Calculated properties

According to r2SCAN meta-GGA, an interstitial O atom in a stack of amorphous SiO2 between two Ru(0001) electrodes, with 1.1 excess O atoms per nm² (1.1 Å from the outermost electrode layer at interface 2, areal density 10.5×10¹³ cm⁻²) (remark: one site in one model; not checked against measurements) has a defect formation energy at the electrode Fermi level, referenced to O2 molecules of -3.02 eV. According to DFT-LDA, vacancy-compensated Ca-doped Pca2₁ HfO2, Ca on 3.12% of cation sites and vacancies on 1.56% of O sites (ε = -3% (biaxial), (111) film, Hf31CaO63 SQS supercell, uniform P reversal along the tetragonal-mediated path) (remark: the same calculation in r2SCAN+rVV10 missed its lab check; the tetragonal structure is no minimum here, so the path may pass by others; real films switch at far lower fields) has an intrinsic E_c from the steepest slope of the path (forward) of 10.0 MV/cm and a backward intrinsic coercive field (maximum-slope estimate from the switching path) of 7.4 MV/cm.